At the PBEsol on r2SCAN geometries level, the model's only W atom bonded to six W and three O in the electrode in a stack of o-phase Hf0.5Zr0.5O2 with W(001) top and bottom electrodes and 6.0 added O per nm² (remark: atoms' shifts narrowly missed their lab check; one small model of the interface; the stack has a lower, rebuilt form) shows an initial-state ΔEB(W 4f) relative to the mean EB inside the electrode of 1.00 eV.

At the rev-vdW-DF2 level, Zn(N(CH3)2) adsorbed on W(110) shows a minimum adsorbate–surface Zn–W distance of 2.66 angstrom, a minimum adsorbate–surface N–W distance of 2.17 angstrom, a Zn-N bond length of the adsorbed species of 2.14 angstrom and a C-N bond length of the adsorbed species of 1.48 angstrom.

At the ωB97M-V//ωB97X-D3(BJ) level, gaseous FeI3 (name: iron triiodide) shows a GS spin multiplicity of 6.

At the r2SCAN+rVV10 level, a free-standing (011) slab of polar orthorhombic (Pca21) HfO2 with 4 cation layers (polar axis c, with 1 × (F⁻ added on the positive face and O replaced by F on the negative face) per 37 Å² cell) (remark: not checked against measurements) shows a mean bond length of F bound to 1 cation (at the polarization's positive face) of 1.90 Å, a mean Bader charge of F bound to 1 cation (at the polarization's positive face) of -0.69 e, an average metal–oxygen bond distance for O bonded to 2 cations at the positively poled surface of 1.97 angstrom, an average q_Bader of O bound to 2 cations (P+ face) of -1.24 e, an average metal–oxygen bond distance for O bonded to 3 cations at the positively poled surface of 2.09 angstrom and an average q_Bader of O bound to 3 cations (P+ face) of -1.29 e.

According to detailed balance with unit sticking on r2SCAN+rVV10//rev-vdW-DF2, CH2CHCHCO* on Rh(111) (remark: the same calculation in rev-vdW-DF2 missed its lab check on binding energies; the slab's lower magnetic state isn't used) has a log10 of the desorption rate constant in s⁻¹ at 200 °C of -17.1, a log10 of the desorption rate constant in s⁻¹ at 300 °C of -10.7 and a log10 of the desorption rate constant in s⁻¹ at 400 °C of -6.3.

According to r²SCAN, cleavage on the (101) plane of Pt2Si in I4/mmm, No. 139 (remark: this method missed its lab check; leaves out plastic flow and lattice trapping) has a minimum Griffith mode-I fracture toughness over crack-front directions of 0.74 MPa m^0.5 and a maximum Griffith mode-I fracture toughness over crack-front directions of 0.81 MPa m^0.5.

At the RPBE on rescaled r2SCAN geometries level, H trapped at a vacancy of Ir in IrO2 in P4_2/mnm, No. 136 (H next to 1 O, including the vacancy's formation, H taken from H2 gas, removed Ir referred to the pure element) (remark: not checked against measurements) shows a solution energy without ZPE correction of 0.97 eV and an E_sol incl. r2SCAN ZPE of 1.13 eV.

At the ωB97M(2)//PBE0-D3(BJ) level, the gas-phase reaction SnH3(SiMe3) → SnH2 + SiHMe3 (remark: not checked against measurements) shows a ΔH(298 K) of reaction of 98.5 kJ mol⁻¹.